Calculated properties

At the RPBE//rev-vdW-DF2 level, the reaction MoO2(acac)2* → MoO(acac)2* + O* on Mo(321) (acac: acetylacetonate) (remark: this method puts whole depositions too far uphill) shows a reaction energy for separately adsorbed reactants and products of -1.08 eV. According to optB88-vdW//rev-vdW-DF2, the reaction Ru(C2H5)(Cp)* → Ru(Cp)* + C2H5* on Ru(10-11) (remark: this method puts whole depositions too far uphill) has a reaction energy for separately adsorbed reactants and products of -0.48 eV.